Computed values

[r2SCAN + T-matrix and Boltzmann transport] indium gallium zinc oxide (No. 160), As_O defect, ordered configuration, O site (1 Ga, 3 Zn neighbors), charge state q = 0, 1 unpaired e⁻, n_def = 1 × 10²⁰ cm⁻³, isotropic average (remark: this method missed its lab check; leaves out scattering by the defect's spin or reorientation; the real, disordered material conducts heat much less well): κL (300 K, defect mass perturbation only) = 22.3 W m-1 K-1, lattice thermal conductivity at 300 K with defect scattering from force-constant changes only = 14.4 W m-1 K-1
[PBEsol (partly with r2SCAN force constants) + T-matrix and Boltzmann transport] zinc-blende BP (F-43m), interstitial Ti, charge +1, 3 unpaired electrons, no free-carrier scattering, 1e20 defects/cm³ (remark: the same calculation in r2SCAN missed its lab check on dopants that give free carriers; leaves out scattering by the defect's spin or reorientation): LTC at 300 K with a 20 nm boundary MFP = 23.3 W m-1 K-1, LTC at 300 K with a 100 nm boundary MFP = 49.6 W m-1 K-1, LTC at 300 K with a 1000 nm boundary MFP = 98.7 W m-1 K-1
[PBEsol (partly with r2SCAN force constants) + T-matrix and Boltzmann transport] diamond cubic Si (Fd-3m), Sr on Si's site, charge +1, 1 unpaired electron, Sr relaxed off the site, no free-carrier scattering (remark: the same calculation in r2SCAN missed its lab check on dopants that give free carriers; leaves out scattering by the defect's spin or reorientation; rough, as it's largely extrapolated to long waves; rough, as its spin state depends on the k-points; rough, as an atom is too loosely held to be harmonic; rough, as it relaxed to another structure than r2SCAN's; that move may be an artifact of one k-point; sensitive to a small gap between the defect's levels): lattice thermal conductivity κL (300 K, 1e21 defects/cm³) = 7.00 W m-1 K-1
[r2SCAN + T-matrix and Boltzmann transport] rock salt magnesium oxide, Pd_Mg defect, 1×10^20 uncharged defects per cm³, each with 2 unpaired electrons (remark: this method missed its lab check; leaves out scattering by the defect's spin or reorientation): LTC at 300 K with a 20 nm boundary MFP = 17.0 W m-1 K-1, LTC at 300 K with a 100 nm boundary MFP = 25.8 W m-1 K-1, LTC at 300 K with a 1000 nm boundary MFP = 33.5 W m-1 K-1
[HSE06 (partly with r2SCAN force constants) + T-matrix and Boltzmann transport] wurtzite BeO (P63mc), As on O's site, neutral, 1 unpaired electron, averaged over directions (remark: the same calculation in r2SCAN missed its lab check; leaves out scattering by the defect's spin or reorientation; from a small supercell, whose images affect the defect strongly): lattice thermal conductivity κL (300 K, 1e17 defects/cm³) = 381 W m-1 K-1, lattice thermal conductivity (LTC) with 1 × 10^18 defects/cm^3 at T = 300 K = 371 W m-1 K-1, lattice heat conductivity for 1 × 10¹⁹ defects per cubic centimeter at 300 K = 299 W m-1 K-1, phonon thermal conductivity at 300 K and a defect density of 1 × 10²⁰ cm⁻³ = 127 W m-1 K-1, lattice thermal conductivity κL (300 K, 1e21 defects/cm³) = 32.4 W m-1 K-1
[PBEsol (partly with r2SCAN force constants) + T-matrix and Boltzmann transport] 4H-silicon carbide (No. 186), Cd_C defect, 4H phase, C h-site, charge q = 0, 2 unpaired spins, defect density 1e20 cm⁻³ (remark: the same calculation in r2SCAN missed its lab check; leaves out scattering by the defect's spin or reorientation; from a small supercell, whose images affect the defect strongly): in-plane (⊥ c) lattice thermal conductivity at 300 K = 115 W m-1 K-1, lattice thermal conductivity along the c axis at 300 K = 110 W m-1 K-1
[r2SCAN + T-matrix and Boltzmann transport] cassiterite (tin dioxide), Cu_Sn defect, orientation-averaged, defect charge -1, spin moment 2 μB, concentration 1·10²⁰ cm⁻³, neglecting scattering by free electrons and holes (remark: this method missed its lab check on dopants that give free carriers; the defect's scattering is probably a little low; leaves out scattering by the defect's spin or reorientation): lattice thermal conductivity at 300 K with defect scattering from force-constant changes only = 40.3 W m-1 K-1
[HSE06 (partly with r2SCAN force constants) + T-matrix and Boltzmann transport] wurtzite aluminum nitride, Pt_Al defect, q = +1, S = 2/2, without phonon–carrier scattering, n_def = 1×10²⁰ cm⁻³ (remark: the same calculation in r2SCAN missed its lab check on dopants that give free carriers; the defect's scattering is probably a little low; leaves out scattering by the defect's spin or reorientation): in-plane (⊥ c) lattice thermal conductivity at 300 K = 102 W m-1 K-1, lattice thermal conductivity along the c axis at 300 K = 109 W m-1 K-1
[r2SCAN + T-matrix and Boltzmann transport] cubic boron arsenide, Cl_i defect, defects of charge +1 at 1 × 10²⁰ cm⁻³, no scattering by free electrons or holes (remark: this method missed its lab check on dopants that give free carriers; rough, as an atom is too loosely held to be harmonic): LTC at 300 K with a 20 nm boundary MFP = 17.8 W m-1 K-1, LTC at 300 K with a 100 nm boundary MFP = 44.9 W m-1 K-1, LTC at 300 K with a 1000 nm boundary MFP = 85.6 W m-1 K-1
[HSE06 (partly with r2SCAN force constants) + T-matrix and Boltzmann transport] wurtzite zinc oxide, Sr_Zn defect, direction-averaged value for charge-neutral defects (remark: the same calculation in r2SCAN missed its lab check): lattice thermal conductivity κL (300 K, 1e17 defects/cm³) = 54.1 W m-1 K-1, lattice thermal conductivity (LTC) with 1 × 10^18 defects/cm^3 at T = 300 K = 53.4 W m-1 K-1, lattice heat conductivity for 1 × 10¹⁹ defects per cubic centimeter at 300 K = 48.4 W m-1 K-1, phonon thermal conductivity at 300 K and a defect density of 1 × 10²⁰ cm⁻³ = 33.6 W m-1 K-1, lattice thermal conductivity κL (300 K, 1e21 defects/cm³) = 15.2 W m-1 K-1
[PBEsol (partly with r2SCAN force constants) + T-matrix and Boltzmann transport] wurtzite GaN (P63mc), interstitial Fe, charge +1, 3 unpaired electrons, no free-carrier scattering, averaged over directions (remark: the same calculation in r2SCAN missed its lab check on dopants that give free carriers; the defect's scattering is probably a little low; leaves out scattering by the defect's spin or reorientation): lattice thermal conductivity κL (300 K, 1e17 defects/cm³) = 224 W m-1 K-1, lattice thermal conductivity (LTC) with 1 × 10^18 defects/cm^3 at T = 300 K = 218 W m-1 K-1, lattice heat conductivity for 1 × 10¹⁹ defects per cubic centimeter at 300 K = 178 W m-1 K-1, phonon thermal conductivity at 300 K and a defect density of 1 × 10²⁰ cm⁻³ = 87.9 W m-1 K-1, lattice thermal conductivity κL (300 K, 1e21 defects/cm³) = 29.2 W m-1 K-1
[r2SCAN + T-matrix and Boltzmann transport] alpha-Ga2O3 (R-3c), S on O's site, neutral, 1e20 defects/cm³ (remark: this method missed its lab check): in-plane (⊥ c) lattice thermal conductivity at 300 K = 14.3 W m-1 K-1, lattice thermal conductivity along the c axis at 300 K = 15.3 W m-1 K-1
[PBEsol (partly with r2SCAN force constants) + T-matrix and Boltzmann transport] beta-Si3N4 (P63/m), Bi on Si's site, charge -1, Bi relaxed off the site, like an interstitial beside a vacancy, no free-carrier scattering, 1e20 defects/cm³, averaged over directions (remark: the same calculation in r2SCAN missed its lab check on dopants that give free carriers; this method makes the pure crystal's conductivity far too high): κL (300 K, defect mass perturbation only) = 55.8 W m-1 K-1
[PBEsol (partly with r2SCAN force constants) + T-matrix and Boltzmann transport] rutile GeO2 (P42/mnm), W on Ge's site, charge +2, no free-carrier scattering, averaged over directions (remark: the same calculation in r2SCAN missed its lab check on dopants that give free carriers; the defect's scattering is probably a little low; rough, as a distortion around the defect is nearly unstable): lattice thermal conductivity κL (300 K, 1e17 defects/cm³) = 44.9 W m-1 K-1, lattice thermal conductivity (LTC) with 1 × 10^18 defects/cm^3 at T = 300 K = 44.7 W m-1 K-1, lattice heat conductivity for 1 × 10¹⁹ defects per cubic centimeter at 300 K = 42.6 W m-1 K-1, phonon thermal conductivity at 300 K and a defect density of 1 × 10²⁰ cm⁻³ = 31.3 W m-1 K-1, lattice thermal conductivity κL (300 K, 1e21 defects/cm³) = 13.3 W m-1 K-1
[r2SCAN + T-matrix and Boltzmann transport] zinc blende indium arsenide, Ni_In defect, 1×10^20 uncharged defects per cm³, each with 3 unpaired electrons (remark: this method missed its lab check; leaves out scattering by the defect's spin or reorientation; the change in the bonds probably reaches beyond the atoms calculated; the host's gap nearly or wholly closes in this functional): LTC at 300 K with a 20 nm boundary MFP = 2.80 W m-1 K-1, LTC at 300 K with a 100 nm boundary MFP = 5.72 W m-1 K-1, LTC at 300 K with a 1000 nm boundary MFP = 11.1 W m-1 K-1
[r2SCAN + T-matrix and Boltzmann transport] baddeleyite (zirconia), C_O defect, O_3c site, defect charge -2, N_def = 1×10²⁰ cm⁻³, scattering by carriers omitted, directional average (remark: this method missed its lab check on dopants that give free carriers; the host's anharmonic force constants fit less well than usual): κL (300 K, defect mass perturbation only) = 10.8 W m-1 K-1
[HSE06 (partly with r2SCAN force constants) + T-matrix and Boltzmann transport] diamond-cubic germanium, Cr_Ge defect, 1×10^20 uncharged defects per cm³, each with 2 unpaired electrons (remark: the same calculation in r2SCAN missed its lab check; leaves out scattering by the defect's spin or reorientation; from a small supercell, whose images affect the defect strongly): LTC at 300 K with a 20 nm boundary MFP = 6.84 W m-1 K-1, LTC at 300 K with a 100 nm boundary MFP = 12.9 W m-1 K-1, LTC at 300 K with a 1000 nm boundary MFP = 21.2 W m-1 K-1
[r2SCAN + T-matrix and Boltzmann transport] carbon (No. 227), Mg_C defect, charge q = 0, 2S = 2 (remark: this method missed its lab check; leaves out scattering by the defect's spin or reorientation; rough, as its spin state depends on the k-points; rough, as a distortion around the defect is nearly unstable; sensitive to a small gap between the defect's levels): lattice thermal conductivity κL (300 K, 1e17 defects/cm³) = 2250 W m-1 K-1, lattice thermal conductivity (LTC) with 1 × 10^18 defects/cm^3 at T = 300 K = 1910 W m-1 K-1, lattice heat conductivity for 1 × 10¹⁹ defects per cubic centimeter at 300 K = 1050 W m-1 K-1, phonon thermal conductivity at 300 K and a defect density of 1 × 10²⁰ cm⁻³ = 270 W m-1 K-1
[PBEsol (partly with r2SCAN force constants) + T-matrix and Boltzmann transport] monoclinic hafnium oxide, Er_Hf defect, q = -1, defect density 1×10²⁰ cm⁻³, without phonon-carrier scattering, orientational average (remark: the same calculation in r2SCAN missed its lab check on dopants that give free carriers; the defect's scattering is probably a little low; the host's anharmonic force constants fit less well than usual): LTC at 300 K with a 20 nm boundary MFP = 5.22 W m-1 K-1, LTC at 300 K with a 100 nm boundary MFP = 8.21 W m-1 K-1, LTC at 300 K with a 1000 nm boundary MFP = 11.4 W m-1 K-1
[r2SCAN + T-matrix and Boltzmann transport] zinc-blende GaP (F-43m), interstitial C, charge +1, 1 unpaired electron, no free-carrier scattering (remark: this method missed its lab check on dopants that give free carriers; the defect's scattering is probably a little low; leaves out scattering by the defect's spin or reorientation): lattice thermal conductivity κL (300 K, 1e17 defects/cm³) = 103 W m-1 K-1, lattice thermal conductivity (LTC) with 1 × 10^18 defects/cm^3 at T = 300 K = 97.5 W m-1 K-1, lattice heat conductivity for 1 × 10¹⁹ defects per cubic centimeter at 300 K = 71.8 W m-1 K-1, phonon thermal conductivity at 300 K and a defect density of 1 × 10²⁰ cm⁻³ = 36.2 W m-1 K-1, lattice thermal conductivity κL (300 K, 1e21 defects/cm³) = 15.5 W m-1 K-1
[PBEsol (partly with r2SCAN force constants) + T-matrix and Boltzmann transport] BN (F-43m), interstitial Cl, charge +1, no free-carrier scattering, 1e20 defects/cm³ (remark: the same calculation in r2SCAN missed its lab check on dopants that give free carriers; the defect's scattering is probably a little low; may not be converged in the phonon mesh; from a small supercell, whose images affect the defect strongly; rough, as an atom is too loosely held to be harmonic; rough, as its distortion may be an artifact of one k-point): LTC at 300 K with a 20 nm boundary MFP = 52.4 W m-1 K-1, LTC at 300 K with a 100 nm boundary MFP = 116 W m-1 K-1, LTC at 300 K with a 1000 nm boundary MFP = 187 W m-1 K-1
[r2SCAN + T-matrix and Boltzmann transport] bixbyite In2O3 (Ia-3), Pt on In's site, S6-symmetric In site, charge +2, 1 unpaired electron, no free-carrier scattering, 1e20 defects/cm³ (remark: this method missed its lab check on dopants that give free carriers; leaves out scattering by the defect's spin or reorientation; sensitive to a small gap between the defect's levels): κL (300 K, defect mass perturbation only) = 12.4 W m-1 K-1
[PBEsol (partly with r2SCAN force constants) + T-matrix and Boltzmann transport] zinc-blende InP (F-43m), K on In's site, charge -2, K relaxed off the site, no free-carrier scattering, 1e20 defects/cm³ (remark: the same calculation in r2SCAN missed its lab check on dopants that give free carriers; the defect's scattering is probably a little low): lattice thermal conductivity at 300 K with defect scattering from force-constant changes only = 12.8 W m-1 K-1
[r2SCAN + T-matrix and Boltzmann transport] B3 aluminum arsenide, Ge_As defect, q = +1, S = 2/2, without phonon–carrier scattering, n_def = 1×10²⁰ cm⁻³ (remark: this method missed its lab check on dopants that give free carriers; leaves out scattering by the defect's spin or reorientation; rough, as its electronic state depends on the k-points; sensitive to a small gap between the defect's levels): κL (300 K, defect mass perturbation only) = 100 W m-1 K-1